Calculations on Hf3Zr3MnTe2 (#189) with r2SCAN yield a shortest Zr–Mn bond length of 2.63 Å and a shortest Hf–Te bond length of 2.99 Å.
With r2SCAN, we obtain for ScTaFeCo (#99) a shortest Ta–Fe bond length of 2.57 Å, a shortest Ta–Co bond length of 2.63 Å and a shortest Sc–Co bond length of 2.79 Å.
With r2SCAN+rVV10, we obtain for C7H7NO2 (#4) a shortest H–O bond length of 1.04 Å, a shortest C–H bond length of 1.08 Å, a shortest C–O bond length of 1.22 Å, a shortest C–N bond length of 1.33 Å and a NN C–C separation of 1.38 Å.
With r2SCAN, we obtain for Y6PdSe5 (#12) a shortest Y–Pd bond length of 2.79 Å and a shortest Y–Se bond length of 2.89 Å.
With r2SCAN, we obtain for SrCoIn4 (#51) a shortest Co–In bond length of 2.54 Å and a shortest Sr–Co bond length of 3.25 Å.
Calculations on Na3BP2O8 (#15) with r2SCAN yield a shortest B–O bond length of 1.46 Å, a shortest P–O bond length of 1.50 Å and a shortest Na–O bond length of 2.24 Å.
Calculations on Pd6ZnIn (#123) with r2SCAN yield a shortest Pd–Zn bond length of 2.74 Å, a NN Pd–Pd separation of 2.75 Å and a shortest Pd–In bond length of 2.80 Å.
Calculations on MnRh2Ir8 (#12) with r2SCAN yield a NN Ir–Ir separation of 2.68 Å, a shortest Mn–Ir bond length of 2.70 Å and a shortest Rh–Ir bond length of 2.70 Å.
Calculations on MgHfAuIn (P4mm) with r2SCAN yield a shortest Mg–Au bond length of 2.80 Å, a shortest Hf–Au bond length of 2.92 Å and a shortest Hf–In bond length of 3.10 Å.
Calculations on PmPdSbO6 (P-31c) with r2SCAN yield a shortest Sb–O bond length of 1.99 Å, a shortest Pd–O bond length of 2.00 Å and a shortest Pm–O bond length of 2.38 Å.
Calculations on NaZnSc(SO4)3 (#161) with r2SCAN yield a shortest S–O bond length of 1.46 Å, a shortest Zn–O bond length of 2.03 Å, a shortest Sc–O bond length of 2.05 Å and a shortest Na–O bond length of 2.39 Å.
With r2SCAN, we obtain for PrPdCd (#189) a shortest Pd–Cd bond length of 2.80 Å and a shortest Pr–Pd bond length of 3.09 Å.